DFT results

PtS (P42/m) / DFT (r2SCAN) / elastic constant C16 -21.6 GPa
Sc3Ga4Al2 (C2/m, #12) / DFT (r2SCAN) / elastic constant C44 76.4 GPa / elastic constant C55 49.3 GPa / elastic constant C66 74.2 GPa / elastic constant C15 -10.3 GPa / elastic constant C25 -2.1 GPa / elastic constant C35 -22.3 GPa
Zn3(BO3)2 (C2/c) / DFT (r2SCAN) / elastic constant C46 5.5 GPa
Ca2Pt2AlSn3 (Cm, #8) / DFT (r2SCAN) / elastic constant C11 95.9 GPa / elastic constant C12 44.1 GPa / elastic constant C13 30.8 GPa / elastic constant C22 154 GPa / elastic constant C23 87.2 GPa / elastic constant C33 112 GPa